B3LYP run on tin(IV) fluoride (SnF4) in I4/mmm, In(Sn) defect, 1 in 5 finished: computed energy of the lowest unoccupied state relative to the highest occupied state = 0.000 eV, total spin moment ms of the cell = 1 μ_B, maximum local spin moment = 0.305 μ_B
r2SCAN run on ordered Si0.625Ge0.375 in P-43m, Sb(Si) defect (next to 4 Si), 1 in 40 finished: substitution energy E_sub = 1.06 eV
r2SCAN+D3(BJ) run on trigonal tellurium in P3_221 finished: a-axis lattice constant = 4.465 Å, lattice parameter c = 5.939 Å; vs experiment: a = 4.457, c = 5.927 Å (A8 (Se type), hexagonal, 298 K)
PBE run on RuZnB4 in Pmm2 finished: a-axis lattice constant = 2.844 Å, unit-cell parameter b = 4.768 Å, lattice parameter c = 4.072 Å, crystal density = 6.306 g/cm³, average nearest-neighbor distance ⟨dNN⟩ = 1.896 Å, shortest interatomic distance = 1.726 Å
RPBE run on Ca2Mg4AsN3 in P1, Na(Ca) defect (5-fold site), 1 in 6 (remark: doubtful) finished: total spin moment ms of the cell = 0.333 μ_B, maximum local spin moment = 0.095 μ_B
PBEsol run on BC8 carbon, Al(C) defect, 1 in 32 finished: substitution energy E_sub = 5.18 eV
MACE-MPA-0 (machine-learned potential) run on hexagonal lanthanum chloride, S(Cl) defect, 1 in 18 finished: substitution energy E_sub = 2.14 eV
PET-OMat-S (machine-learned potential) run on GaAlSe3 in Cc finished: heat of formation = -0.71 eV atom⁻¹
HSE06+D3(BJ) run on ordered Bi2Se0.5Te2.5, neutral V(Bi) defect (next to 2 Se and 4 Te) in a sheet, 20-atom cell (remark: doubtful: the cell, or its vacuum, may be too small for this result) finished: conduction band minimum below the vacuum level = 5.56 eV
SCAN run on rock-salt aluminum arsenide(110) surface in Fm-3m, 13.0 Å film finished: WF = 4.80 eV
PBEsol run on Sb4AsPS4(010) surface in Cm, 3.9 Å film finished: conduction band minimum below the vacuum level = 4.06 eV
PBE run on IrMoO5(010) surface in Amm2, 7.9 Å film finished: WF = 5.23 eV